Computed values

When Zr₄C₂PS (P-6m2) is calculated with DFT-r2SCAN, the mean Bader charge (Zr) is 1.84 e, the mean Bader charge (C) is -2.17 e, the mean Bader charge (P) is -1.58 e and the mean Bader charge (S) is -1.41 e.

We ran r2SCAN+rVV10 on C₇H₄N₂O₂Se (P2₁) and found that its electron density of states mass is 7.6 m_e, its effective density of conduction states at 300 K is 5.2e+20 per cm³, its distance to the next conduction band is 0.03 eV, its hole mass is 4.5 m_e, its hole density of states mass is 4.1 m_e and its effective density of valence states at 300 K is 2.1e+20 per cm³.

When VTi₈Si₂ (C2/m) is calculated with DFT-r2SCAN, the largest spin moment within a sphere is 1.55 μB.

When C₁₀H₆O₂S₂ (P2₁/c) is calculated with r2SCAN+rVV10, the mean Bader charge (C) is 0.10 e, the mean Bader charge (H) is 0.11 e, the mean Bader charge (O) is -1.17 e and the mean Bader charge (S) is 0.35 e.

We ran r2SCAN shifted to the HSE06 gap+SOC on K₅RbI₆ (C2/m) and found that its onset of direct absorption at 1 per μm is 4.73 eV, its calculated onset above band gap is 0.04 eV, its onset of direct absorption at 10 per μm is 5.71 eV, its direct absorption at 589 nm is 0.00 per μm and its efficiency of an ideal solar cell 0.5 μm thick by direct absorption is 0.0 %.

We ran DFT-r2SCAN on AlZnAg₂La₄ (R-3m) and found that its colour CIELAB (L*) is 80, its colour CIELAB (a*) is -3, its colour CIELAB (b*) is 1 and its colour CIELAB (C*) is 3.

When K2Cu2PdBr6 (C2/m) is calculated with r2SCAN+rVV10, the hole mass (at 10° from a) is 2.4 m_e, the hole mass (along b) is 2.8 m_e and the hole mass (at 10° from the normal to the ab plane) is 12 m_e.

When Bi₂HgNa₄ (R-3m) is calculated with DFT-r2SCAN, the r2SCAN gap without the coupling is 0.43 eV.